Simulation summary

Q: What does r2SCAN ΔSCF on r2SCAN+rVV10 geometries give for a surface Si atom (bonded to 2 Si, and to 2 F of the adsorbate; 1.1 Å above the adsorbate-free surface's top heavy atom) beside reacted SF4 (split into F2S (on Si) and 2 × F (on Si)) on Si(100)-(2×1), with one H on each dimer atom (coverage 0.85 per nm²) (remark: its lab check passed, but had no case like this; other products may be lower)?
A: The Si 2p3/2 BE (vs. E_vac of the adsorbate-free surface, one-point calibration to experiment) is 106.14 eV, the ΔE_B(Si 2p3/2) relative to the substrate line is 2.29 eV, the initial-state contribution to the substrate-referenced silicon 2p3/2 binding-energy shift is 1.34 eV and the final-state term of ΔE_B(Si 2p3/2) relative to the substrate peak is 0.95 eV.

Task: estimate the transition-state theory on HSE06-D3(BJ)//r2SCAN+rVV10 result for the reaction C2F3O2* + H2 → CF3COOH + H* at a full inhibitor layer of CF3COOH (bound by CF3COOH + NH2* → C2O2F3* + NH3; 3.4 per nm²) on amorphous Si3N4 with surface densities of 4.3 NH2 and 4.3 NH per nm² (A = 1.16 nm², P = 10 Pa) (remark: r2SCAN+rVV10 missed its lab check on layers' densities and losses; its edge-sharing tetrahedra may be unusually reactive; one patch of a glass that a learned potential made; the slab has a lower form).
Answer: Arrhenius E_a of the reaction from the adsorbed state at 250 °C 1.98 eV, log10 of the forward rate constant from the adsorbed state (s⁻¹) at 250 °C -9.1, log k_b (base 10, backward reaction, s⁻¹) at 250 °C -4.0, Arrhenius activation energy for product desorption into the gas phase at 250 °C 0.76 eV, decadic logarithm of the rate constant for release of the gaseous product from the surface in s⁻¹ at 250 °C 9.7 and log10 γ (γ = reaction probability per collision) at 250 °C -21.4

Task: estimate the RPBE//r2SCAN+rVV10 result for an inhibitor layer of 1-octanethiol (bound by OctSH → C8H17S* + ½ H2) on bare W(110) (1.48 nm² cell) (remark: r2SCAN+rVV10 missed its lab check on layers' densities and losses).
Answer: reaction energy per molecule for raising the grafting density from 0 to 0.7 nm⁻² -1.21 eV, reaction energy per molecule for raising the grafting density from 0.7 to 1.3 nm⁻² -1.21 eV, reaction energy per molecule for raising the grafting density from 1.3 to 2 nm⁻² -0.99 eV, reaction energy per molecule for raising the grafting density from 2 to 2.7 nm⁻² -1.05 eV, reaction energy per molecule for raising the grafting density from 2.7 to 3.4 nm⁻² -1.47 eV and reaction energy per molecule for raising the grafting density from 3.4 to 4 nm⁻² -0.83 eV

Q: What does transition-state theory on r2SCAN+rVV10 (no better than guessing on published processes) give for the initial uptake of bis(ethylcyclopentadienyl)ruthenium after the inhibitor benzenethiol (100 Pa; a full layer wherever it stays) on adsorbate-free Ru(0001) against model SiOCH (methylated a-SiO2, 2.8 Si-bound CH3 and 1.4 OH per square nanometre) (at 10 Pa precursor) (remark: this method missed its lab check on sticking probabilities; first steps on ideal surfaces, not a film's selectivity; one patch of a glass that a learned potential made; the limits are for a further step that takes 1 s or no time; the slab may have a lower form; this approach missed its lab check on selectivity; uptake on Ru(0001) is rough; uptake on SiOCH may be too high)?
A: The lower limit of log_10[R_uptake(Ru(0001))/R_uptake(SiOCH)] at 150 °C is -14.0, the lower limit of log_10[R_uptake(Ru(0001))/R_uptake(SiOCH)] at 250 °C is -9.1, the lower limit of log_10[R_uptake(Ru(0001))/R_uptake(SiOCH)] at 350 °C is -8.5, the upper limit of the common logarithm of the uptake rate on Ru(0001) divided by that on SiOCH, 150 °C is -3.0, the upper limit of the common logarithm of the uptake rate on Ru(0001) divided by that on SiOCH, 250 °C is -3.3 and the upper limit of the common logarithm of the uptake rate on Ru(0001) divided by that on SiOCH, 350 °C is -3.7.

Task: estimate the r2SCAN+rVV10 result for a 5-layer stack of H-MoTe2 in AbA BcB CaC AbA BcB stacking (stacking notation starts at the bottom, capitals mark anions) (remark: not checked against measurements).
Answer: average electrostatic potential at the atoms of layer 2 relative to those of layer 1 (layers numbered from the bottom) -45.1 mV, Δn_e transferred upwards from layer 1 to layer 2 1.45 ×10¹² cm⁻², average electrostatic potential at the atoms of layer 3 relative to those of layer 2 (layers numbered from the bottom) -53.4 mV, Δn_e transferred upwards from layer 2 to layer 3 1.58 ×10¹² cm⁻², average electrostatic potential at the atoms of layer 4 relative to those of layer 3 (layers numbered from the bottom) -53.8 mV and Δn_e transferred upwards from layer 3 to layer 4 1.58 ×10¹² cm⁻²

Q: What does ωB97M-V without VV10//ωB97X-D3(BJ) give for gaseous Mo(dmae)2 (name: bis(2-dimethylaminoethoxo)molybdenum) (remark: not checked against measurements; a ground state's spin is unsure)?
A: The static electronic polarizability (α_xx + α_yy + α_zz)/3 is 24.2 Å3.

Q: What does r2SCAN+rVV10 give for the reaction OH* + BuSH → SBu* + H2O (BuSH = butanethiol) on Mo native oxide, modeled as a-MoO3 with 4.1 OH/nm² (surface cell area 1.46 nm²) (remark: not checked against measurements; one patch of a glass that a learned potential made)?
A: The reaction energy from the separated reactants to the adsorbed products is -0.04 eV, the reaction energy including product desorption, relative to the separated reactants is 1.15 eV, the reaction energy including product desorption, relative to the separated reactants, with the surface annealed is 0.98 eV and the desorption energy of the gaseous by-product is 1.19 eV.

Q: What does harmonic transition-state theory on RPBE//rev-vdW-DF2 give for the reaction IrCl2* + H* → IrCl* + HCl* on Ir(111)?
A: The log10 of the reverse rate coefficient in s⁻¹ per surface site at 300 °C, for unit coverages of the reacting species is 12.2.

Task: estimate the r2SCAN (VASP) result for substitutional As on the In site at the (111) intrinsic stacking fault in indium monophosphide (F-43m) (net charge 0 e) (remark: not checked against measurements).
Answer: segregation energy at the site closest to the fault plane (negative = bound) -0.070 eV and change in the fault energy per 1% of sites (of the In sites, estimated for a dilute random solution) -1.4 mJ/m²

Task: estimate the r²SCAN result for Al-substituted wurtzite Zn0.67Mg0.33O (cation-site fraction 12.5%) with compensating cation vacancies (cation-site fraction 6.25%) (no applied stress, one SQS realization with cell contents Zn23Mg16Al6O48) (remark: not checked against measurements).
Answer: v_L along c at constant D 6.69 km/s

Task: estimate the transition-state theory on HSE06-D3(BJ)//r2SCAN+rVV10 result for the reaction O-H* + Mo(cht)(CO)3 → O-Mo(CO)3(cht·H)* (Mo(cht)(CO)3 = tricarbonyl(cycloheptatriene)molybdenum) at a full inhibitor layer of (dimethylamino)trimethylsilane (bound by SiMe3(NMe2) + H* → SiC3H9* + C2H7N; 2.8 per nm²) on amorphous SiO2 film surface with an areal OH density of 4.1/nm² (A = 1.45 nm², P = 10 Pa) (remark: not checked against measurements; an upper limit; from a constrained structure, not a true saddle; one patch of a glass that a learned potential made; the slab has a lower form; the true top may be higher; with estimated vibrations).
Answer: Arrhenius E_a of the reaction from the adsorbed state at 250 °C 2.42 eV, log10 of the forward rate constant from the adsorbed state (s⁻¹) at 250 °C -10.7 and log10 γ (γ = reaction probability per collision) at 250 °C -23.4

Task: estimate the r2SCAN-D4//ωB97X-D3(BJ) result for gaseous BCl2(Me-amd) (name: dichloro(N,N'-dimethylacetamidinato)borane) (remark: not checked against measurements).
Answer: ionisation energy (vertical) 8.36 eV, first adiabatic ionization energy 8.02 eV, EA_adiab 0.20 eV and anion VDE 1.52 eV